Compound & Space group & System & Method & Remark & O 1s BE shift referenced to the same crystallographic site in the pristine host [eV] & O 1s BE shift referenced to the mean over O sites in the pristine host [eV] & Initial-state component of the oxygen 1s XPS chemical shift, referenced to the same crystallographic site in the defect-free host [eV] & Screening contribution to the O 1s binding-energy shift with respect to the corresponding site in the pristine crystal [eV] \\
\hline
monoclinic ZrO2 & P21/c & Be on Zr's site, charge 0, atom: O with 1 O at 1.48 Å and 1 Zr at 2.15 Å, 1.9 Å from the defect & r2SCAN ΔSCF & such values missed their lab check; metastable, as the same atoms form a lower defect & 1.62 & 1.40 & 1.45 & 0.17 \\